NaBiTi2O6 in P4mm, at 4 GPa
functional: DFT (LDA)
a-axis lattice constant: 5.359 Å
c-axis length: 3.943 Å
crystal density: 6.214 g/cc
average distance from each atom to its closest neighbor: 1.952 Å
minimum distance from Bi to any other atom: 2.302 Å
experimental value: Na0.5Bi0.5TiO3 (alloy, rhombohedral perovskite, R3c) at ambient pressure: density 6.01 g/cm³ (ceramic, X-ray density, powder XRD Rietveld)

ordered Ge0.5Si0.5O2 in C2, -3% (001) biaxial strain, out-of-plane dimension fixed
functional: DFT-PBEsol
average distance from each atom to its closest neighbor: 1.648 Å
shortest Si–neighbor distance in the first coordination shell: 1.608 Å
distance from Si to its farthest first-shell neighbor: 1.634 Å

MoSeTe, sheet
functional: DFT (LDA)
CBM depth below vacuum: 3.91 eV

Ba2SnTiO6 in Fm-3m, -3% uniaxial strain along [110], other dimensions held
functional: DFT-PBEsol
remark: doubtful
conduction-band effective mass: 0.72 m0

In3Pb in Cmmm
functional: WC
lowest ω_opt(Γ) (< 0 if imaginary): 24.91 cm-1

Ta3Nb2C5 in Cm, +1% uniaxial strain along [001]
functional: DFT-PBEsol
DOS within ~0.2 eV of EF: 0.812 states/eV per atom
strain energy Es: 0.897 meV per atom
σ (uniaxial, tension positive): 2.482 GPa

Ba3CrF10 in Cmcm
functional: DFT-r2SCAN
magnetization M: 0.14 μ_B/atom

RuTa2NbO8 in Cmmm, same cell size and shape as RuIr2NbO8
functional: DFT (LDA)
DOS within ~0.4 eV of EF: 0.366 states/eV per atom

Cd3Se2Te in P3m1, uniaxial strain ∥ [0001]: +2.25%
functional: bond-order (force field)
volume: 29.8 Å³ per atom

ordered In0.2Ga0.6Al0.2N in P1, 80% unlike-species pairs, P1 ordering
functional: DFT-PBE
volume: 12.3 Å³ per atom

Ga5P3As2 in I-4m2, on the lattice of In5P3As2
functional: B3LYP
calculated smallest valence-to-conduction band gap at the same k-point: 0.346 eV
experimental value: GaP0.6As0.4 (alloy, F-43m): smallest direct gap 2.16 eV (polycrystal, 1e+17 carriers per cm³, 300 K, electroreflectance)

cubic Laves phase CaPd2
functional: DFT-PBE
volume: 19.4 Å³ per atom

CuSbC2O6 in R-3
functional: SevenNet-0 (machine-learned potential)
volume: 11.2 Å³ per atom

SbNiO3 in P4mm
functional: DFT-PBE
crystal density: 6.580 g/cc
average distance from each atom to its closest neighbor: 1.979 Å
a-axis lattice constant: 3.719 Å
c-axis length: 4.168 Å
average distance from the Sb site to its 4 nearest neighbors: 2.271 Å

GeBi2Te4, 2D sheet
functional: DFT-r2SCAN
remark: doubtful
ionisation energy: 5.40 eV

Ti2RuFe in P4/mmm
functional: MACE-MPA-0 (machine-learned potential)
lowest ω_opt(Γ) (< 0 if imaginary): 155.4 cm-1